First-principles data

harmonic transition-state theory on optB88-vdW//rev-vdW-DF2 predicts that CH3OH* → CH2OH* + H* on Mo(110) precovered with 7.1 CO/nm² (simulation cell of 1.12 nm² in the surface plane) (remark: the same calculation in rev-vdW-DF2 missed its lab check on clean surfaces' barriers) has a log₁₀ of the forward rate constant k_f (s⁻¹) at 200 °C of 4.3, a log₁₀ of the forward rate constant k_f (s⁻¹) at 300 °C of 5.7, a log₁₀ of the forward rate constant k_f (s⁻¹) at 400 °C of 6.6 and a log10 of the reverse rate constant in s⁻¹ at 300 °C, per site at unit coverages of 5.7.
LAK on r2SCAN geometries predicts that an O atom (bonded to 2 In, 1 Ga and 1 Zn; 3.98 Å from the defect) at interstitial H (charge +1; as a hydroxyl; nearest metals Zn at 2.3 Å, In at 2.4 Å, Ga at 2.6 Å, In at 2.6 Å and Ga at 2.8 Å) in amorphous indium gallium zinc oxide with an atomic ratio of In:Ga:Zn = 1:2:1 (remark: such values missed their lab check; a learned potential made the glass; the sign means little, as η is near 1) has an electric quadrupole coupling constant C_Q of the O-17 nucleus of -2.65 MHz.
B3LYP-D4/C-PCM gives the aqueous cleavage of the Ga-O bond of Ga(OH)2(H2O)-OSi(OH)3 (a cluster model of a silicate of Ga) by HF with H3O⁺ (3 further explicit waters, etchant at 1 mol/L, its parts already together, a path on which the metal first binds the new group) (remark: this method missed its lab check; the metal has fewer neighbors than in many solids, so may react far more easily than its film; the metal may hold too few waters; ωB97M-V's barriers on metals are below measured ones; forms with a further bridge, which can be much lower, were left out) a free energy difference at 25 °C between the two points that fix the ωB97M-V barrier (upper minus lower) of 41.7 kJ/mol.
DFT (r2SCAN) predicts that cleavage along the (11-20) plane of hexagonal zinc (#194) (cleaved between atomic layers spaced 1.30 Å apart) (remark: not checked against measurements) has an unrelaxed cleavage energy (total for both faces) of 2.63 J/m^2, a peak tensile stress in unrelaxed cleavage of 16.6 GPa, an opening δ at σ_max of 0.56 Å and an unrelaxed work of separation per bond broken of 0.30 eV.
rev-vdW-DF2//r2SCAN+rVV10 predicts that the reaction SiH3* → SiH2* + H* (decomposition of an adsorbed fragment; the group's H moves to a surface Ge atom that is three or more bonds from its site, and its Si atom bonds to a surface Ge atom that is two bonds from its site) at the two atoms of one dimer (Ge-SiH3 and Ge-H) on otherwise clean Ge(001)-2×1 with an in-plane strain of −3.0% (2.41 nm² slab cell) (remark: not checked against measurements; a state with two lone dangling bonds may have a lower, spin-polarized form) has a reaction energy of 0.52 eV.
r2SCAN+rVV10 gives the reaction Hf(acac)4* → Hf vacancy + Hf(acac)4(g) at a top Hf atom (originally bonded to 6 F; already out on the surface, 6.3 Å from its lattice site) on fluorinated m-HfO2(-111) with 18.3 F/nm² (1.31 nm² cell of a rebuilt version of the surface) (remark: not checked against measurements; a state may be metastable; crowded by its periodic images; the surface has many rebuilt forms, and lower ones may exist; the surface is metastable, as it has a lower form) a ΔE_des of the etch product of 3.75 eV.
rev-vdW-DF2 gives SiH2CH3 adsorbate on the Si-terminated (111) surface of CoSi2 precovered with 4.0 C₅H₅ per nm² (simulation cell of 1.49 nm² in the surface plane) (remark: the layer has a lower arrangement that the search missed) a q_Bader(ads) of -0.15 e, a ΔΦ_ads of -0.06 eV and a top harmonic vibrational frequency of the adsorbed species of 3079 1/cm.
rev-vdW-DF2//r2SCAN+rVV10 predicts that the etch step (*Ge)(*Si)(*SiH)Ge(OH) + H2O(g) + H2O(g) → (*Si)(*SiH)Ge(OH)2 + *GeH + H2O(g) (H2O breaking the Ge-Ge back bond, with a second H2O as the proton's relay) on H/Si0.5Ge0.5(100)-(2×1) at a coverage of one H on each dimer atom (reactive Ge (initial bond lengths to O, Si, Si, Ge of 1.81, 2.40, 2.47, 2.45 Å), scission of the 2.45 Å bond, 1.22 nm² supercell) (remark: r2SCAN+rVV10 missed its lab check on barriers; one random arrangement of the alloy) has an intrinsic activation barrier (referenced to the adsorbed reactants) of 1.93 eV, a relative TS energy (separated reactants = 0) of 1.02 eV and a reverse barrier from the adsorbed products of 0.89 eV.
rev-vdW-DF2//r2SCAN+rVV10 gives the removal of one surface atom as AlI3(g) on initially bare Al(100), after adsorbing 6.3 I per nm² (1.27 nm² cell) (remark: not checked against measurements; a rebuilt layer, which a real surface needn't reach; an upper bound) an energy cost of removal at the easiest site found, with any ligands abstracted from the surface of 2.41 eV.
harmonic transition-state theory on rev-vdW-DF2 gives the elementary step Ti(CH3CH(CH3)O)4* → Ti(CH3CH(CH3)O)3* + CH3CH(CH3)O* on an H-precovered (13.2 nm⁻²) Si-terminated C54-TiSi2(111) slab (simulation cell of 1.82 nm² in the surface plane) (remark: this method missed its lab check on clean surfaces' barriers; the layer has a lower arrangement that the search missed; the saddle has no imaginary mode on a rigid slab; the surface itself rearranges; the search may have missed a lower arrangement of the layer; may include a further rebuilding of the surface; any barrier to entering the layer is left out; may be too fast, as any rise to the separated fragments isn't counted) a log10 γ (reaction probability per gas-phase collision with the surface, no blocking by the layer, 300 °C) of -4.7.
r2SCAN+rVV10 gives the reaction Ge-S + H2 → Ge-H + H-S of one molecule with one Ge-S bond in glassy GeS2 (typical-bond average, N = 3) (remark: this method missed its lab check on reaction energies; a learned potential made the glass) a reaction energy relative to the gas-phase molecule and the pristine glass (negative = exothermic) of 0.39 eV.
HSE06 ΔSCF on r2SCAN+rVV10 geometries predicts that a Zr atom (in C7H11NZr; bonded to N and 5 C, and to 3 O of the surface) of the adsorbed product of the step O-H* + O-Zr(C5H5)(NMe2)2* → (O)2Zr(C5H5)(NMe2)* + HNMe2 (earlier: ZrCp(NMe2)3 binds at O-H and loses NMe2 as HNMe2) on hydroxylated monoclinic ZrO2(-111), with 4.5 bridging OH per nm² (coverage 0.75 per nm²) (remark: its lab check passed, but had no case like this; the product may have lower forms; less sure for a transition metal in a compound) has a Zr 3d5/2 CLS relative to the substrate component of -0.61 eV.
harmonic transition-state theory on optB88-vdW//rev-vdW-DF2 gives (CH3)2NNH2* dissociation to N(CH3)2* + NH2* on Ir(111) with 3.1 acac/nm² preadsorbed (1.61 nm² cell, acac: acetylacetonate) (remark: the same calculation in rev-vdW-DF2 missed its lab check on clean surfaces' barriers; the layer has a lower arrangement that the search missed; the layer rearranges into a higher form than its reference, and a lower one may exist; the search may have missed a lower arrangement of the layer; may be too fast, as any rise to the separated fragments isn't counted) a log₁₀ of the forward rate constant k_f (s⁻¹) at 200 °C of 6.3, a log₁₀ of the forward rate constant k_f (s⁻¹) at 300 °C of 7.0 and a log₁₀ of the forward rate constant k_f (s⁻¹) at 400 °C of 7.5.
DFT-PBEsol gives the band of the antisymmetric C-H stretch of CH3 bonded to Si (the lower in wavenumber of 2 such; one mode per cell) at the reacting site after the step O-H* + O-SiMe2(NMe2)* → (O)2SiMe2* + HNMe2 (earlier: SiMe2(NMe2)2 binds at O-H and loses NMe2 as HNMe2) on amorphous InGaZnO4 with 6.9 OH per nm² (1.2 nm² cell) (remark: one small patch, and a learned potential made the glass; the product may have lower forms) an average bond length for the stretching mode of 1.107 Å.
PBEsol + non-self-consistent spin-orbit coupling on rescaled r2SCAN geometries gives a free-standing 3.06 nm thick (100) film of RuSi (Pm-3m) (21 atomic layers, both faces Si-terminated, 300 K, current along [010]) (remark: not checked against measurements) a ballistic-limit G/W (chemical potential shift Δμ = -0.2 eV) of 20.9 G₀/nm, a ballistic-limit G/W (chemical potential shift Δμ = -0.1 eV) of 20.2 G₀/nm, a ballistic-limit G/W (chemical potential shift Δμ = +0.1 eV) of 17.8 G₀/nm and a ballistic-limit G/W (chemical potential shift Δμ = +0.2 eV) of 17.3 G₀/nm.
r2SCAN+rVV10 predicts that a Ge dangling bond (backed by two Si and one Ge) near the interface of SiO2 on relaxed Si0.75Ge0.25(001) (0.9 Å into the Si0.75Ge0.25 from interface 1, total charge 0, reaction: Ge• + HF → Ge-F + H) (remark: one path at one site in one model; the released atom ends up bonded, not free; not checked against measurements) has an initial-state energy relative to the isolated neutral dangling bond and gas-phase HF of -0.36 eV and an apparent reaction barrier measured from the isolated neutral dangling bond and gaseous HF of 0.88 eV.
DFT (r2SCAN) gives N,H-codoped polar orthorhombic HfO2 (Pca2_1) with N on 1.56% and H on 1.56% of the anion sites (unstrained Hf32O62NH supercell) (remark: not checked against measurements) an average high-frequency dielectric constant ε_∞ of 4.77.
PBEsol ΔSCF on r2SCAN+rVV10 geometries gives an F atom (bonded to Si of the surface; one of 2 alike) of reacted SF6 (split into F4S (with no bond to the surface) and 2 × F (on Si)) on F-terminated Si(100)-(2×1) (one F per dimer atom) (coverage = 0.85/nm2) (remark: its lab check passed, but had no case like this; other products may be lower) a F 1s BE (vs. E_vac of the adsorbate-free surface, one-point calibration to experiment) of 692.08 eV.
DFT (r2SCAN) predicts that an In atom (bonded to 6 O at 2.10 to 2.39 Å) in non-crystalline In-Ga oxide of metal composition In:Ga = 3:1 (undefected host, quenched structure no. 7) (remark: such values missed their lab check, which had only other elements; a learned potential made the glass) has a C_Q(¹¹⁵In) of -157 MHz and an asymmetry η_Q of the quadrupole coupling tensor of 0.53.
ωB97X-D3(BJ) predicts that the gas-phase oxidative addition MoHCp(CO)2 + SiH2Cl2 → MoH(SiH2Cl)CpCl(CO)2 has a reaction entropy change ΔS at 298 K and a pressure of 1 bar of -180.7 J/(mol K) and a ΔZPE of reaction of 6.5 kJ/mol.
r2SCAN molecular dynamics gives one impact of a neutral 50 eV Ar atom on (0001) surface of β-Si3N4 bearing 6.0 OH and 6.0 NH per nm² (normal incidence, aimed 0.1 Å from the highest Si atom, on a line passing 0.96 Å from O 1.2 Å above the top and 1.84 Å from H 1.1 Å above the top, slab at 0 K) (remark: one trajectory, not a mean) a total kinetic energy of the atoms remaining at the end of the 254 fs trajectory of 8.59 eV, an end-of-run PE gain (after 254 fs) of 14.59 eV and a cumulative energy removed by heat-bath damping at the end of the run (t = 254 fs) of 21.59 eV.
LAK on r2SCAN geometries gives an O atom (neighbours Ga at 1.85 Å (which has 3 O), Zn at 1.99 Å (4 O), In at 2.22 Å (6 O); 2.9 Å from the defect) at an O vacancy with one H 3.6 Å away (charge 0; as H on metal; the missing O was bonded to 3 In and 1 Ga; the metals nearest to the vacant site are Zn at 1.7 Å, Ga at 1.8 Å, In at 2.5 Å, Zn at 2.9 Å and Zn at 3.5 Å) in amorphous indium gallium zinc oxide with an atomic ratio of In:Ga:Zn = 3:1:2 (remark: a learned potential made the glass; this form is never the stable one in HSE06) an atomic s spin population ρ_s in the PAW sphere of 0.006 electrons and a p-orbital spin population in the atom's PAW sphere of 0.055 electrons.
HSE06 on r2SCAN+rVV10 geometries gives monoclinic (P21/c) Hf0.5Zr0.5O2 with Al on 6.25% of cation sites and H on 3.12% of anion sites (zero stress, one Hf15Zr15Al2O62H2 special quasirandom structure (SQS)) (remark: not checked against measurements) an E − E_Pca2_1 of -58.0 meV per formula unit.
LC-ωPBE-D3(BJ)/SMD//B3LYP-D4 gives water attack on Si(OH)3-F with Si–F bond rupture in aqueous media (no additional explicit waters, 1 M etchant, associative pathway) (remark: this method missed its lab check) a G(reactant complex) − G(separated reactants) at 25 °C of 6.7 kJ/mol, a ΔG of the adduct intermediate with respect to the separate reactants at 25 °C of 40.2 kJ/mol, a Gibbs energy of the Si–F cleavage/H-transfer transition state TS2 at 25 °C relative to the reactants at infinite separation of 130.7 kJ/mol and a free energy of the product complex with respect to the isolated reactants at 25 °C of 39.0 kJ/mol.